crystal	symmetry	system	experiment	theory	result
zinc-blende CdS	-	at a pressure of 8 GPa	CdS (sphalerite, F-43m) at ambient pressure: band gap = 2.42 eV (298 K)	PBE	calculated min. direct gap 1.283 eV
rutile (TiO2)	-	under biaxial strain of -3% in the (001) plane	-	GFN1-xTB (tight binding)	minimum optical phonon frequency ω_min at the Γ point (imaginary modes negative) -192.2 cm-1
PtNiSi	No. 216	-	-	LDA	length of lattice vector a 5.503 Å; mass per unit volume 11.23 g/cm3; mean NN distance 2.383 Å
Gd2TiN3	Immm	+1% biaxial strain in the (100) plane	-	SevenNet-0 (machine-learned potential)	volume 13.5 Å³ per atom
YScGa2O6	No. 164	-	-	PBEsol	calculated min. direct gap 2.981 eV
InAl3P2As2	No. 160	under biaxial strain of -2.25% in the (0001) plane	-	GFN1-xTB (tight binding)	volume 22.0 Å³ per atom
CsKY2Cd2N4	No. 121	under biaxial strain of -0.8% in the (001) plane	-	r2SCAN+rVV10	CBM effective mass 0.25 m0
Cd2Zn3SeTe4	No. 160	under uniaxial strain of -2.4% in the [1-100] direction	-	PBEsol	⟨ε_⊥⟩ 0.756 %